the gas-phase dissociative electron attachment e⁻ + CH2NH2 → NH2⁻ + CH2, parent molecule: aminomethyl radical | CCSD(T)//ωB97X-D3(BJ) (remark: not checked against measurements) | Eth (thermochemical, 0 K): 3.56 eV
gas-phase dissociative ionization e⁻ + ScCl3(NCMe) → ScCl2(NCMe) + Cl⁺ + 2 e⁻, NCMe: acetonitrile | PBE0-D3(BJ)//ωB97X-D3(BJ) (remark: not checked against measurements) | Eth (thermochemical, 0 K): 17.79 eV
the gas-phase dissociative electron attachment e⁻ + Si2 → Si⁻ + Si, parent molecule: disilicon | PBE0-D3(BJ)//ωB97X-D3(BJ) (remark: not checked against measurements) | Eth (thermochemical, 0 K): 1.90 eV
gas-phase dissociative ionization e⁻ + WOF4(NHMe2) → WOF3(NHMe2)⁺ + F + 2 e⁻ | ωB97M-V//ωB97X-D3(BJ) (remark: not checked against measurements) | Eth (thermochemical, 0 K): 12.16 eV
gas-phase ion-pair formation e⁻ + AlH3(NCMe) → AlH3⁻ + MeCN⁺ + e⁻, NCMe: acetonitrile | B2GP-PLYP-D3(BJ)//ωB97X-D3(BJ) (remark: not checked against measurements) | Eth (thermochemical, 0 K): 12.67 eV
dissociative electron attachment to gas-phase GeH₂(CF₃) producing GeH₂⁻ and CF₃ | r2SCAN-D4//ωB97X-D3(BJ) (remark: not checked against measurements) | Eth (thermochemical, 0 K): 0.83 eV
the gas-phase ion-pair formation e⁻ + TaBr2 → TaBr⁺ + Br⁻ + e⁻ | PBE0-D3(BJ)//ωB97X-D3(BJ) (remark: not checked against measurements; a ground state's spin is unsure) | Eth (thermochemical, 0 K): 8.54 eV
gas-phase electron-impact dissociative ionization RuH₂(CO) + e⁻ → CO⁺ + RuH₂ + 2e⁻ | PBE0-D3(BJ)//ωB97X-D3(BJ) (remark: not checked against measurements) | Eth (thermochemical, 0 K): 16.52 eV
gas-phase dissociative ionization e⁻ + SbMe2(iPr) → SbMe2⁺ + iPr + 2 e⁻ | CCSD(T)//ωB97X-D3(BJ) (remark: not checked against measurements) | Eth (thermochemical, 0 K): 9.77 eV
gas-phase dissociative ionization e⁻ + Si(OtBu)3 → Si(OtBu)2 + OtBu⁺ (rearranged) + 2 e⁻ | ωB97M-V//ωB97X-D3(BJ) (remark: not checked against measurements) | Eth (thermochemical, 0 K): 8.64 eV
the gas-phase dissociative electron attachment e⁻ + AlMe2(NCO) → AlMe2 + NCO⁻ | CCSD(T)//ωB97X-D3(BJ) (remark: not checked against measurements) | Eth (thermochemical, 0 K): 1.92 eV
the gas-phase dissociative ionization e⁻ + InH(OEt) → InH + OEt⁺ (rearranged) + 2 e⁻ | B2GP-PLYP-D3(BJ)//ωB97X-D3(BJ) (remark: not checked against measurements) | Eth (thermochemical, 0 K): 8.13 eV
the gas-phase dissociative ionization e⁻ + GeH3(NHtBu) → GeH3 + NHtBu⁺ (rearranged) + 2 e⁻ | B2GP-PLYP-D3(BJ)//ωB97X-D3(BJ) (remark: not checked against measurements) | Eth (thermochemical, 0 K): 8.27 eV
gas-phase dissociative ionization e⁻ + Ti(NH2)3(NMe2) → Ti(NH2)3 + NMe2⁺ + 2 e⁻ | PBE0-D3(BJ)//ωB97X-D3(BJ) (remark: not checked against measurements; a ground state's spin is unsure; the ion is taken intact, though it has a lower isomer) | Eth (thermochemical, 0 K): 11.76 eV
gas-phase electron–WCl₂ collision process yielding the WCl⁺ fragment ion, a neutral Cl atom and 2 free electrons | PBE0-D3(BJ)//ωB97X-D3(BJ) (remark: not checked against measurements; a ground state's spin is unsure) | Eth (thermochemical, 0 K): 12.47 eV
gas-phase electron–NClBr collision process yielding the NBr⁺ fragment ion, a neutral Cl atom and 2 free electrons | ωB97M-V//ωB97X-D3(BJ) (remark: not checked against measurements) | Eth (thermochemical, 0 K): 12.56 eV
the gas-phase dissociative ionization e⁻ + Mo(O)Me → MoO + CH3⁺ + 2 e⁻ | ωB97M-V//ωB97X-D3(BJ) (remark: not checked against measurements) | Eth (thermochemical, 0 K): 12.62 eV
the gas-phase dissociative ionization e⁻ + FeBr(CO)2 → Fe(CO)2⁺ + Br + 2 e⁻ | CCSD(T)//ωB97X-D3(BJ) (remark: not checked against measurements; a ground state's spin is unsure) | Eth (thermochemical, 0 K): 10.09 eV
the gas-phase dissociative electron attachment e⁻ + RuO(OH)2 → RuO(OH)⁻ + OH | ωB97M-V//ωB97X-D3(BJ) (remark: not checked against measurements; a ground state's spin is unsure) | Eth (thermochemical, 0 K): 1.72 eV
dissociative electron attachment to gas-phase SiH(NH₂)₂ forming NH₂⁻ and SiH(NH₂) | B2GP-PLYP-D3(BJ)//ωB97X-D3(BJ) (remark: not checked against measurements) | Eth (thermochemical, 0 K): 2.16 eV
gas-phase dissociative electron attachment e⁻ + CuMe2 → CuMe⁻ + CH3 | PBE0-D3(BJ)//ωB97X-D3(BJ) (remark: not checked against measurements; the double hybrid and the other functionals disagree) | Eth (thermochemical, 0 K): 0.83 eV
gas-phase dissociative ionization e⁻ + Cu(nacnac)(CO) → Cu(CO)⁺ + nacnac + 2 e⁻, nacnac: N,N'-dimethyl-2,4-pentanediiminato | PBE0-D3(BJ)//ωB97X-D3(BJ) (remark: not checked against measurements) | Eth (thermochemical, 0 K): 11.05 eV
gas-phase ion-pair formation e⁻ + InMe2(SH) → InMe(SH)⁺ + CH3⁻ + e⁻ | PBE0-D3(BJ)//ωB97X-D3(BJ) (remark: not checked against measurements) | Eth (thermochemical, 0 K): 9.18 eV
the gas-phase dissociative ionization e⁻ + Ga(allyl)Me → GaMe⁺ + allyl + 2 e⁻ | ωB97M-V//ωB97X-D3(BJ) (remark: not checked against measurements) | Eth (thermochemical, 0 K): 8.55 eV